Calculated properties

According to r²SCAN, L21 MnCo2As has a K_0 of 197 GPa.

At the r2SCAN+U level, Mn2HF3 (space group C2/m) shows a K_0 of 83 GPa.

According to r2SCAN+rVV10, defect chalcopyrite CdAl2Te4 (space group I-4) has a K_0 of 33 GPa.

At the r²SCAN level, MnFeSi2 (space group P2_1) shows a K_0 of 199 GPa.

At the r2SCAN+rVV10 level, BiSbSe4 (space group Cm) shows a K_0 of 30 GPa.

According to r²SCAN, Ti3Ru3AsP2 (space group P3) has a K_0 of 222 GPa.

According to r²SCAN, ScRhSe (space group F-43m) has a K_0 of 124 GPa.

At the r2SCAN+U level, Fe5O8 (space group P4_32_12) shows a K_0 of 147 GPa.

At the r²SCAN level, AgGeSbSe3 (space group P2_1/c) shows a K_0 of 19 GPa.

At the r²SCAN level, YHfN2Cl (space group P3m1) shows a K_0 of 59 GPa.

At the r²SCAN level, ZrSnO4 (space group P2/c) shows a K_0 of 183 GPa.

According to r²SCAN, Na2SeS4 (space group Pnma) has a K_0 of 18 GPa.

According to r2SCAN+U, cuprous oxide (space group Cmce) has a K_0 of 77 GPa. As measured, Cu2O (Cu2O type, Pn-3m) has a bulk modulus of 111.96 GPa (adiabatic, Hill average from single-crystal elastic constants, ultrasonic pulse).

According to r²SCAN, Ti3ReO8 (space group P2/m) has a K_0 of 228 GPa.

At the r²SCAN level, titanium monoselenide (space group P6_3/mmc) shows a K_0 of 109 GPa.

At the r²SCAN level, Nb3N4 (space group Pm-3m) shows a K_0 of 312 GPa.

According to r²SCAN, LiTiWCo2As3 (space group P3m1) has a K_0 of 87 GPa.

According to r²SCAN, Co2Fe3Se13 (space group P2_1/m) has a K_0 of 56 GPa.

At the r²SCAN level, Li2Ba4SrGa2P4H2S2 (space group P2_1/c) shows a K_0 of 45 GPa.

At the GGA-PBEsol level, Tb2GeSiH2 (space group Amm2) shows a K_0 of 94 GPa.

According to r2SCAN+rVV10, LiHgGaTe3 (space group C222_1) has a K_0 of 35 GPa.

At the r²SCAN level, SrPtGe (space group P2_13) shows a K_0 of 78 GPa.

At the r2SCAN+rVV10 level, In2Ga2SnTe4 (space group C2) shows a K_0 of 31 GPa.

According to r²SCAN, FeCo4Al3 (space group P4/mmm) has a K_0 of 192 GPa.